Simulation summary

Q: What does r²SCAN on HSE06 geometries give for Ge on the Hf site in tetragonal hafnium silicate in I4₁/amd, #141 (charge +1, spin 1/2, about C1 symmetry, nucleus: O with 1 Si at 1.68 Å, 1 Ge at 1.93 Å and 1 Hf at 2.37 Å, 2.62 Å from the atom with the most spin) (remark: the sign means little, as η is near 1)?
A: The quadrupole coupling eQVzz/h of ¹⁷O is -6.05 MHz.

Task: estimate the HSE06 result for a Zn-on-Ga antisite defect complexed with an O vacancy in monoclinic IGZO in P2/m, #10 (Ga and Zn ordered in rows, charge 0, spin 1/2, on the O site with 2 Ga and 2 Zn at a mean 1.99 Å, about Cs symmetry, nucleus: O with 2 Ga at 1.87 to 1.95 Å and 2 Zn at 2.05 to 2.21 Å, 2.21 Å from the atom with the most spin, mean of 2 alike) (remark: this charge is never the stable one; the sign means little, as η is near 1).
Answer: quadrupole coupling eQVzz/h of ¹⁷O 3.31 MHz and field-gradient asymmetry η 0.99

Task: estimate the r²SCAN on HSE06 geometries result for Ga on the Al site complexed with a H interstitial defect in theta-alumina in C2/m, #12 (charge 0, spin 1/2, on the Al site with 4 O at a mean 1.77 Å, about C1 symmetry, nucleus: O with 1 Ga at 1.83 Å and 2 Al at 1.83 to 1.86 Å, 2.24 Å from the atom with the most spin) (remark: this charge is never the stable one).
Answer: quadrupole coupling eQVzz/h of ¹⁷O 3.65 MHz and net spin on the atom (in its Voronoi cell) 0.051 electrons

Q: What does r²SCAN on HSE06 geometries give for N on the O site complexed with Sr on the Zr site in monoclinic zirconia (charge +2, spin 1/2, on the O site with 3 Zr at a mean 2.09 Å, about C1 symmetry, nucleus: O with 4 Zr at 2.13 to 2.28 Å, 2.55 Å from the atom with the most spin)?
A: The quadrupole coupling eQVzz/h of ¹⁷O is -1.08 MHz and the net spin on the atom (in its Voronoi cell) is 0.020 electrons.

Q: What does r²SCAN on HSE06 geometries give for Ag on Hf's site in HfZrO4 in Pc (polar orthorhombic phase, Hf and Zr in alternate (001) planes, charge +1, spin 1, about C1 symmetry, nucleus: O with 1 Ag at 2.06 Å, 1 Hf at 2.20 Å and 2 Zr at 2.20 to 2.34 Å, 2.52 Å from the atom with the most spin) (remark: a lower, rearranged state exists)?
A: The quadrupole coupling eQVzz/h of ¹⁷O is -5.19 MHz and the net spin on the atom (in its Voronoi cell) is 0.088 electrons.

Q: What does r²SCAN on HSE06 geometries give for Si on the Hf site complexed with a Li interstitial defect in monoclinic hafnium oxide in P2₁/c, #14 (charge 0, spin 1/2, about C1 symmetry, nucleus: O with 1 Si at 1.64 Å and 2 Hf at 2.10 to 2.19 Å, 1.64 Å from the atom with the most spin) (remark: this charge is never the stable one)?
A: The quadrupole coupling eQVzz/h of ¹⁷O is -2.91 MHz and the net spin on the atom (in its Voronoi cell) is 0.052 electrons.

Q: What does r²SCAN on HSE06 geometries give for S on O's site next to a vacancy of Zn in wurtzite ZnO in P63mc (charge -1, spin 1/2, about Cs symmetry, nucleus: O with 3 Zn at 1.90 Å, 2.99 Å from the atom with the most spin) (remark: this charge is never the stable one)?
A: The quadrupole coupling eQVzz/h of ¹⁷O is 2.61 MHz and the net spin on the atom (in its Voronoi cell) is 0.111 electrons.

Task: estimate the r²SCAN on HSE06 geometries result for Co on the In site in bixbyite indium oxide (charge -1, spin 3/2, on the In site with 6 O at a mean 2.19 Å, about C2 symmetry, nucleus: O with 1 Co at 2.09 Å and 3 In at 2.16 to 2.19 Å, 2.09 Å from the atom with the most spin, mean of 2 alike).
Answer: quadrupole coupling eQVzz/h of ¹⁷O 1.31 MHz and net spin on the atom (in its Voronoi cell) 0.048 electrons

Task: estimate the r²SCAN on HSE06 geometries result for Bi on the Ga site in β-gallium oxide (charge +1, spin 1/2, on the Ga site with 6 O at a mean 2.00 Å, about Cs symmetry, nucleus: O with 3 Ga at 1.89 to 2.13 Å and 1 Bi at 2.20 Å, 2.2 Å from the atom with the most spin) (remark: the sign means little, as η is near 1).
Answer: quadrupole coupling eQVzz/h of ¹⁷O -1.75 MHz

Q: What does r²SCAN on HSE06 geometries give for In on the Sn site in rutile tin dioxide in P4₂/mnm, #136 (charge 0, spin 1/2, about Cs symmetry, nucleus: O with 2 Sn at 2.15 to 2.17 Å and 1 In at 2.29 Å, with the most spin)?
A: The quadrupole coupling eQVzz/h of ¹⁷O is -7.55 MHz and the net spin on the atom (in its Voronoi cell) is 0.625 electrons.

Q: What does r²SCAN on HSE06 geometries give for N on the O site complexed with N on the O site in hexagonal lanthanum oxide in P-3m1, #164 (charge -1, spin 1/2, on the O site with 6 La at a mean 2.73 Å and the O site with 4 La at a mean 2.39 Å, about Cs symmetry, nucleus: O with 4 La at 2.37 to 2.45 Å, 3.07 Å from the atom with the most spin) (remark: this charge is never the stable one)?
A: The quadrupole coupling eQVzz/h of ¹⁷O is -0.56 MHz and the net spin on the atom (in its Voronoi cell) is 0.022 electrons.

Q: What does r²SCAN on HSE06 geometries give for Mn on the Ti site in tetragonal strontium titanate (charge -1, spin 2, about C1 symmetry, nucleus: O with 1 Ti at 1.88 Å, 1 Mn at 1.98 Å and 4 Sr at 2.67 to 2.83 Å, 1.98 Å from the atom with the most spin) (remark: some of the distortion may be the host's own)?
A: The quadrupole coupling eQVzz/h of ¹⁷O is -2.23 MHz and the net spin on the atom (in its Voronoi cell) is 0.024 electrons.

Q: What does r²SCAN on HSE06 geometries give for Al on the Y site complexed with Si on the Y site in C-type yttrium oxide (charge 0, spin 1/2, on the Y site with 6 O at a mean 2.28 Å and the Y site with 6 O at a mean 2.28 Å, about C1 symmetry, nucleus: O with 4 Y at 2.22 to 2.37 Å, 2.37 Å from the atom with the most spin) (remark: this charge is never the stable one)?
A: The quadrupole coupling eQVzz/h of ¹⁷O is -1.01 MHz and the net spin on the atom (in its Voronoi cell) is 0.057 electrons.

Q: What does r²SCAN on HSE06 geometries give for Sc on the Si site complexed with an O interstitial defect in 4H-silicon carbide (4H polytype, charge 0, spin 1/2, on the quasi-cubic site of Si, about Cs symmetry, nucleus: O with 1 C at 1.36 Å, 1 Si at 1.66 Å and 1 Sc at 2.03 Å, part of the defect, 1.36 Å from the atom with the most spin)?
A: The quadrupole coupling eQVzz/h of ¹⁷O is 8.66 MHz and the net spin on the atom (in its Voronoi cell) is 0.076 electrons.

Task: estimate the r²SCAN on HSE06 geometries result for Au on the Ge site in rutile germanium dioxide in P4₂/mnm, #136 (charge 0, spin 1/2, about C2h symmetry, nucleus: O with 3 Ge at 1.87 to 1.90 Å, 4.47 Å from the atom with the most spin, mean of 4 alike).
Answer: quadrupole coupling eQVzz/h of ¹⁷O 7.87 MHz and net spin on the atom (in its Voronoi cell) 0.009 electrons

Q: What does r²SCAN on HSE06 geometries give for Tc on Mg's site in MgO in Fm-3m (charge +1, spin 1, about D4h symmetry, nucleus: O with 1 Tc at 2.12 Å and 5 Mg at 2.12 Å, 2.12 Å from the atom with the most spin, mean of 4 alike)?
A: The quadrupole coupling eQVzz/h of ¹⁷O is -2.83 MHz and the net spin on the atom (in its Voronoi cell) is 0.036 electrons.